DFT results

We ran CCSD(T)//ωB97X-D3(BJ) on the reaction SiCl2I(g) + e⁻ → SiClI⁻(g) + Cl(g) (remark: not checked against measurements) and found that its thermochemical threshold energy at 0 K is 1.33 eV.

When wurtzite Al0.67Sc0.33N with Si on 12.5% of the cation sites and compensating vacancies on 4.17% of the cation sites (stress-free, one quasi-random Al24Sc16Si6N48 cell) is calculated with hybrid DFT (HSE06), the static permittivity perpendicular to c (at fixed strain) is 9.60 and the static permittivity along c (at fixed strain) is 12.56.

When an isolated Mn atom on suspended single-layer h-BN containing a hexavacancy (one hexagonal ring removed) is calculated with rev-vdW-DF2 on r2SCAN+rVV10 geometries (remark: the same calculation in r2SCAN+rVV10 missed its lab check), the binding energy (at its deepest site, against the free atom, positive if bound) is 4.85 eV and the energy relative to an adatom on the pristine sheet (at its deepest site) is -4.69 eV.

When subsurface C interstitial in Mo(110) (1.8 × 10¹⁴ C atoms/cm², most stable position down to a depth of 2.15 Å) is calculated with rev-vdW-DF2 (remark: this method missed its lab check on pure metals), the absorption energy (C taken from gaseous CH4 minus 2 H2, negative if exothermic) is 1.67 eV and the energy relative to C on the surface is 0.60 eV.

We ran r2SCAN ΔSCF on a Zn atom (with a share of the trapped electrons; neighbours O at 1.92, 1.93 and 2.03 Å; nearest metal In at 2.65 Å; 4.23 Å from the defect) at interstitial H (charge -1; as a hydroxyl; nearest metals Ga at 2.5 Å, Zn at 2.6 Å, Zn at 2.7 Å, In at 2.7 Å and Zn at 2.8 Å) in non-crystalline InGaZnO4 formed by cooling at 270 kelvin per picosecond (remark: not checked against measurements; a learned potential made the glass; it may ionize in a larger cell; metals trap two of the electrons, and in HSE06 such forms are almost never as stable as charge +1; includes a lasting rearrangement of the glass; without the cell's charged background, about 0.2 eV higher per unit of positive charge) and found that its core-level Zn 2p binding-energy shift (relative to its element's mean in the defect-free film) is -0.54 eV.

When a surface Cu atom (bonded to H and 9 Cu; 0.1 Å above the adsorbate-free surface's top heavy atom; one of 3 alike) beside the adsorbed product of the step aniline → NHPh* + H* (aniline dissociates at a bond to H) on pristine Cu(111) (surface concentration Γ = 1.14 nm⁻²) is calculated with r2SCAN on r2SCAN+rVV10 geometries (remark: the product may have lower forms), the Bader charge of Cu (ground state) is 0.06 e, the Bader charge of Cu (with the core hole, counting its charge) is 0.55 e and the range of the initial-state Cu 2p3/2 shifts over the like atoms (highest less lowest) is 0.06 eV.

When the reaction Si3H8(g) + H* → SiH3* + Si2H6(g) (exchange with a surface group; the molecule's Si atom gives one of its own H atoms to the leaving group, and takes the surface's) at a surface Si atom on H-terminated Si0.75Ge0.25(001)-(2×1), pseudomorphically strained to Si (−1.0%) (A = 2.36 nm² per surface cell) is calculated with ωB97M-V//r2SCAN+rVV10 (remark: not checked against measurements; one random arrangement of the alloy), the activation barrier (from the adsorbed state) is 2.06 eV, the transition-state energy (relative to the separated reactants) is 1.45 eV, the reverse barrier (from the adsorbed products) is 2.06 eV and the overall barrier (largest rise from any state to a later one, desorption included) is 2.06 eV.

When gaseous GaH2(OiPr) (name: dihydrido(isopropoxo)gallium) is calculated with ωB97M-V//ωB97X-D3(BJ) (remark: not checked against measurements), the vertical ionization energy is 9.87 eV, the adiabatic ionization energy is 9.08 eV, the adiabatic electron affinity is 0.25 eV and the anion vertical detachment energy is 1.12 eV.